Mn5Si (C2/m, No. 12)
functional: r2SCAN meta-GGA
elongation of the equilibrium shape: 1.02
flatness of the equilibrium shape: 1
mean surface energy of the equilibrium shape: 1.699 J/m²
formation energy of a 5 nm particle: 0.042 eV per atom
sphericity of the equilibrium shape: 0.92

MoCd11As24 (P2, No. 3)
functional: r2SCAN+rVV10
formation energy: -0.1 eV/atom

C5A3 (Ca5Al6O14)
functional: r2SCAN+U ΔSCF, scaled to measurement
estimated energy of Ce³⁺'s lowest 4f-5d absorption: 3.53 eV

Hg2CdZnS4 (I-42m, No. 121), element: Cd
functional: r2SCAN meta-GGA
mean screening shift of Cd 3d5/2: 1.02 eV

Ni3Ir2 (R-3m)
functional: r2SCAN meta-GGA
mean energy of a set of vacancies: 1.71 eV

Lu2B4O9 (P-1, No. 2)
functional: HSE06 hybrid DFT
calculated least direct gap: 7.83 eV

TaV3C2 (Imma, No. 74)
functional: r2SCAN meta-GGA
volume: 12 Å³/atom

Mg2PbN (P6_3/mmc, No. 194), (0001) face
functional: RPBE
adsorption energy of H by RPBE: -0.30 eV

Li9V5Si2O16 (P-1, No. 2)
functional: r2SCAN+U
volume: 8 Å³/atom

Pb5Hf2Ti3O15 (Pmm2, No. 25)
functional: r2SCAN meta-GGA
net magnetic moment: 0.0 μB/atom

Zr5RuSb2 (Pbcn), interstitial F
functional: DFT (PBEsol)
binding energy of one added F atom: 3.75 eV
volume that one added F atom takes up: 10.2 Å³
change of the cell's net moment with one F atom added: 0.00 μB

LiNbO3-type FeScO3
functional: r2SCAN meta-GGA
density: 4.57 g/cm³
energy above competing phases: 37 meV/atom
cohesive energy: 6.18 eV/atom